HSE06 predicts that LaScNi2Sn2 [P-3m1] (+2.25% shear strain between [11-20] and [0001]) (remark: without LO-TO splitting) has a highest phonon wavenumber at q = 0 (without LO–TO splitting) of 237 1/cm.
PET-OMat-S (machine-learned potential) gives cubic spinel CdIn₂O₄ (-0.5% uniaxial strain along [001]) (remark: without LO-TO splitting) a highest phonon wavenumber at q = 0 (without LO–TO splitting) of 564 1/cm.
r2SCAN gives MgSc₂GeO₆ [P-3m1] (+1.6% biaxial strain in the (0001) plane, other dimensions held) (remark: doubtful: differences from other cells or methods may come from unequal k-meshes, smearings or other settings; without LO-TO splitting) a highest phonon wavenumber at q = 0 (without LO–TO splitting) of 784 1/cm.
r2SCAN predicts that CuPO₂ [I-42d] (remark: without LO-TO splitting) has a highest phonon wavenumber at q = 0 (without LO–TO splitting) of 397 1/cm.
r²SCAN+D3(BJ)-ATM predicts that Ca₂LaTaO₆ [R-3] (remark: without LO-TO splitting) has a highest phonon wavenumber at q = 0 (without LO–TO splitting) of 770 1/cm.
r²SCAN+D3(BJ) gives BSe [P-3m1] (remark: without LO-TO splitting) a highest phonon wavenumber at q = 0 (without LO–TO splitting) of 1044 1/cm.
HSE06 predicts that IrRhZnGa [F-43m] (remark: without LO-TO splitting) has a highest phonon wavenumber at q = 0 (without LO–TO splitting) of 223 1/cm.
BEEF-vdW predicts that CS₁₄ [R-3m] (at 1.5 GPa) (remark: without LO-TO splitting) has a highest phonon wavenumber at q = 0 (without LO–TO splitting) of 1521 1/cm.
GFN1-xTB (tight binding) predicts that ordered Ga₀.₇₅Al₀.₂₅P₀.₂₅As₀.₇₅ [R3m] (remark: without LO-TO splitting) has a highest phonon wavenumber at q = 0 (without LO–TO splitting) of 341 1/cm.
r2SCAN predicts that Pd5Al [C2/m] (remark: without LO-TO splitting) has a highest phonon wavenumber at q = 0 (without LO–TO splitting) of 236 1/cm.
PET-OMAD-S (machine-learned potential) predicts that Ca3Zn2Ga [P4/mmm] (+1% biaxial strain in the (100) plane, other dimensions held) (remark: without LO-TO splitting) has a highest phonon wavenumber at q = 0 (without LO–TO splitting) of 173 1/cm.
HSE06 predicts that MgSc₂C [R-3m] (on the lattice of MgSc2O) (remark: without LO-TO splitting) has a highest phonon wavenumber at q = 0 (without LO–TO splitting) of 544 1/cm.
PBEsol predicts that BaAgP [P-6m2] (remark: without LO-TO splitting) has a highest phonon wavenumber at q = 0 (without LO–TO splitting) of 233 1/cm.
r²SCAN+rVV10 predicts that GeS [P3m1] (remark: without LO-TO splitting) has a highest phonon wavenumber at q = 0 (without LO–TO splitting) of 377 1/cm.
PET-OMAD-S (machine-learned potential) gives BaHfS3 [C2/m] (remark: without LO-TO splitting) a highest phonon wavenumber at q = 0 (without LO–TO splitting) of 359 1/cm.
rVV10 predicts that NOClF₄ [I4cm] (remark: without LO-TO splitting) has a highest phonon wavenumber at q = 0 (without LO–TO splitting) of 2139 1/cm.
r2SCAN predicts that Cs₂SnBrCl₃I₂ [Fmm2] (+2% biaxial strain in the (100) plane) (remark: without LO-TO splitting) has a highest phonon wavenumber at q = 0 (without LO–TO splitting) of 275 1/cm.
PET-OMAD-S (machine-learned potential) gives Pd₂CuSn₄ [R-3m] (remark: without LO-TO splitting) a highest phonon wavenumber at q = 0 (without LO–TO splitting) of 224 1/cm.
PBEsol gives ordered V₅In₀.₅Ga₀.₅ [C2/m] (+2% biaxial strain in the (100) plane, other dimensions held) (remark: without LO-TO splitting) a highest phonon wavenumber at q = 0 (without LO–TO splitting) of 321 1/cm.
PET-OMat-S (machine-learned potential) predicts that InNi₂Si₂ [I4/mmm] (remark: without LO-TO splitting) has a highest phonon wavenumber at q = 0 (without LO–TO splitting) of 447 1/cm.
HSE06 gives Cu3Sn [P63/mmc] (remark: without LO-TO splitting) a highest phonon wavenumber at q = 0 (without LO–TO splitting) of 204 1/cm.
r2SCAN predicts that ordered ZnS₀.₅Te₀.₅ [P3m1] (remark: without LO-TO splitting) has a highest phonon wavenumber at q = 0 (without LO–TO splitting) of 327 1/cm.
r2SCAN predicts that SrPdNi4 [P-6m2] (remark: without LO-TO splitting) has a highest phonon wavenumber at q = 0 (without LO–TO splitting) of 258 1/cm.
r2SCAN gives ordered In₀.₂Al₀.₈As₀.₆Sb₀.₄ [Imm2] (remark: without LO-TO splitting) a highest phonon wavenumber at q = 0 (without LO–TO splitting) of 362 1/cm.
AM05 predicts that ordered Na₀.₅Li₀.₅BeSb [P-3m1] (+2.4% uniaxial strain along [11-20]) (remark: without LO-TO splitting) has a highest phonon wavenumber at q = 0 (without LO–TO splitting) of 468 1/cm.
PBEsol gives Ba2Rh2Si3Ge3 [C2] (remark: without LO-TO splitting) a highest phonon wavenumber at q = 0 (without LO–TO splitting) of 346 1/cm.
PBEsol gives Cu₃WAs₂ [P-4m2] (remark: without LO-TO splitting) a highest phonon wavenumber at q = 0 (without LO–TO splitting) of 253 1/cm.
HSE12s gives Co₂AlSi₂ [P-3m1] (+1.5% biaxial strain in the (10-10) plane) (remark: without LO-TO splitting) a highest phonon wavenumber at q = 0 (without LO–TO splitting) of 421 1/cm.
r²SCAN+D3(BJ) predicts that Cd₂Al₂Se₃Te₂ [P-3m1] (remark: without LO-TO splitting) has a highest phonon wavenumber at q = 0 (without LO–TO splitting) of 462 1/cm.
PBEsol predicts that Ge3Sb4 [Fd-3m] (remark: without LO-TO splitting) has a highest phonon wavenumber at q = 0 (without LO–TO splitting) of 187 1/cm.
PBEsol predicts that TiWCoCu [Pmmm] (+1% uniaxial strain along [001]) (remark: without LO-TO splitting) has a highest phonon wavenumber at q = 0 (without LO–TO splitting) of 331 1/cm.
PBEsol gives ordered In₀.₅Ga₀.₂₅Al₀.₂₅P [P-4m2] (remark: without LO-TO splitting) a highest phonon wavenumber at q = 0 (without LO–TO splitting) of 422 1/cm.